Computed values

RPBE run on Ru diffusion in bulk Rh (remark: the same calculation in r2SCAN missed its lab check) finished: excess energy of Ru on a substitutional site over the most favorable Ru configuration there = 0.00 eV
GGA-PBEsol run on Ru diffusion in fcc Ir (bulk) (remark: the same calculation in r2SCAN missed its lab check) finished: excess energy of Ru on a substitutional site over the most favorable Ru configuration there = 0.00 eV
GGA-PBEsol run on ruthenium interfacial diffusion at the coincidence-lattice interface of Cu(111) against N-terminated WC-type TaN(0001), lattices matched 4:3 by surface cells, in-plane rotation 30°, TaN lattice strained to fit by -0.6% and -0.6% (remark: the same calculation in r2SCAN missed its lab check; an idealized interface) finished: excess energy of Ru on a substitutional site over the most favorable Ru configuration there = 0.00 eV, energy of substitutional Ru paired with an Cu-site vacancy, relative to the lowest-energy Ru state there = 0.42 eV
r²SCAN run on Ru diffusion along the symmetrical [11̄0] tilt boundary (Σ = 3, (111) boundary plane) in body-centred cubic Mo (remark: this method missed its lab check) finished: excess energy of Ru on a substitutional site over the most favorable Ru configuration there = 0.00 eV, relative energy of the Ru interstitial or interstitialcy, referenced to the most stable Ru state there = 0.73 eV